First-principles data

- titanium substituted on a Si site at the CSL interface between C54-type TiSi2(001) and N-terminated wurtzite AlN(000-1), substituting for Si 2.8 Å from the interface plane, one antisite atom per 0.79 nm², matched at 4:9 surface cells, rotated by 0.1°, AlN strained by 2.5% and 1.9%, with a the shortest axis and c the longest: r²SCAN (remark: not checked against measurements; an idealized interface, with no sites tried inside the AlN) ΔE_seg from a substitutional site in bulk TiSi2 (negative = attractive) -2.30 eV
- Mo substituting for Ti at the coincidence interface of C54 TiSi2(001) with Si-terminated 3C-SiC(111), Ti-site substitution at 0.8 Å from the interface plane, 0.59 nm² of interface per solute atom, supercell of 3:7 surface unit cells, rotated 10.7°, strain on SiC 1.6% and 1%, cell setting with a shortest and c longest: r²SCAN (remark: not checked against measurements; an idealized interface, with no sites tried inside the SiC) ΔE_seg from a substitutional site in bulk TiSi2 (negative = attractive) 0.75 eV
- Ru substituting for Ti at the coincidence interface of C54 TiSi2(001) with Ti-terminated TiN(111), substituting on the most open Ti site, one solute atom per 1.38 nm², matched at 7:19 surface cells, rotated by 4.2°, TiN strained by -3.1% and -3.6%, with a the shortest axis and c the longest: r²SCAN (remark: not checked against measurements; an idealized interface, with no sites tried inside the TiN; may not be fully relaxed; the host has moments that may be an artifact; the interface was relaxed in a higher electronic state) ΔE_seg from a substitutional site in bulk TiSi2 (negative = attractive) -0.74 eV
- Ag-for-Ti substitution at the (113) twin interface in TiSi2 with the C54 structure, substituting on the most compressed Ti site, one solute atom per 0.72 nm², with a the shortest axis and c the longest: r²SCAN (remark: not checked against measurements) ΔE_seg from a substitutional site in bulk TiSi2 (negative = attractive) -0.15 eV